| compound | case | functional | remark | result |
|---|---|---|---|---|
| H₃PO₄-mediated Ge–O bond scission in the GeO₂ model cluster Ge(OH)F₂-OGe(OH)₃ in water | extra explicit waters: 3, etchant: 1 M, mechanism: associative | r2SCAN-D4/SMD//B3LYP-D4 | this method missed its lab check; in ωB97M-V/SMD it lies below a neighboring minimum, so is no barrier from that side | Gibbs energy of the fourth transition state relative to the separated reactants (2 H transfers, 25 °C) -19.6 kJ/mol |
| aqueous cleavage of the Si-O bond of Si(OH)2F-OSi(OH)3 (a cluster model of SiO2) by water (helped by NH4⁺) | extra explicit waters: 3, etchant: 1 M, mechanism: associative | LC-ωPBE-D3(BJ)/SMD//B3LYP-D4 | this method missed its lab check; in ωB97M-V/SMD it lies below a neighboring minimum, so is no barrier from that side | Gibbs energy of the fourth transition state relative to the separated reactants (Si-O breaks, 25 °C) 54.5 kJ/mol |
| Si–N scission reaction between F⁻ and a water-solvated silicon nitride cluster (Si(NH₂)F₂-NH₂) | extra explicit waters: 3, etchant: 1 M, mechanism: associative | LC-ωPBE-D3(BJ)/SMD//B3LYP-D4 | this method missed its lab check | Gibbs energy of the fourth transition state relative to the separated reactants (Si-F forms, 25 °C) 33.2 kJ/mol; Gibbs energy of the fourth intermediate relative to the separated reactants (adduct, 25 °C) -8.4 kJ/mol; Gibbs energy of the fifth transition state relative to the separated reactants (H transfer, 25 °C) -7.0 kJ/mol; Gibbs energy of the fifth intermediate relative to the separated reactants (adduct, 25 °C) -12.3 kJ/mol; Gibbs energy of the sixth transition state relative to the separated reactants (H transfer, 25 °C) -0.8 kJ/mol; Gibbs energy of the sixth intermediate relative to the separated reactants (adduct, 25 °C) -2.1 kJ/mol |
| the aqueous cleavage of the Si-O bond of Si(OSiH3)2(NH2)-OSiH3 (a cluster model of silicon oxynitride) by HF with H3O⁺ | 3 further explicit waters, etchant at 1 mol/L, its parts already together, associative path | LC-ωPBE-D3(BJ)/SMD//B3LYP-D4 | this method missed its lab check | Gibbs energy of the fourth transition state relative to the separated reactants (Si-O breaks, 25 °C) -8.6 kJ/mol; Gibbs energy of the product complex relative to the separated reactants (25 °C) -28.9 kJ/mol |
| cleavage of the SiF-Si bond beneath the dimer of the H-capped Si9 cage model of Si(100) by HF₂⁻ in water | extra explicit waters: 3, etchant: 1 M, mechanism: associative | r2SCAN-D4/SMD//B3LYP-D4 | this method missed its lab check; in ωB97M-V/SMD it lies below a neighboring minimum, so is no barrier from that side | Gibbs energy of the fourth transition state relative to the separated reactants (2 H transfers, 25 °C) 37.4 kJ/mol |
| H₃PO₄-assisted hydrolysis of the Si–N bond in the silicon nitride cluster model Si(NH₂)₃-NHSi(NH₂)₃ in aqueous solution | extra explicit waters: 3, etchant: 1 M, mechanism: associative | ωB97M-V/SMD//B3LYP-D4 | this method missed its lab check | Gibbs energy of the fourth transition state relative to the separated reactants (Si-N breaks, 25 °C) -40.2 kJ/mol; Gibbs energy of the product complex relative to the separated reactants (25 °C) -110.6 kJ/mol |
| Ge-O bond breaking by H2O in the water-solvated GeCl₂(OH)-OGeH₃ cluster model of GeO₂ | in neat water with 3 additional explicit waters, associative route | ωB97M-V/C-PCM//B3LYP-D4 | this method missed its lab check | Gibbs energy of the fourth transition state relative to the separated reactants (Ge-O breaks, 25 °C) 24.7 kJ/mol; Gibbs energy of the product complex relative to the separated reactants (25 °C) 17.9 kJ/mol |
| aqueous reaction SiF₃-NHSiH₃ + HF + H₃PO₄ (Si–N cleavage, silicon nitride cluster model) | 3 more waters included explicitly, 1 mol dm⁻³ etchant with its components already associated, proceeds associatively | r2SCAN-D4/SMD//B3LYP-D4 | this method missed its lab check; no saddle was found, so a constrained structure stands in for it | Gibbs energy of the fourth transition state relative to the separated reactants (Si-N breaks, 25 °C) -15.0 kJ/mol |